Computed values

Rb2CuTaS4 [Fddd] / HSE12s+SOC / calculated band-gap energy 3.45 eV
orthorhombic Ba2HfOS3(010) [Immm], film 12.4 angstroms in thickness / HSEsol / calculated band-gap energy 2.22 eV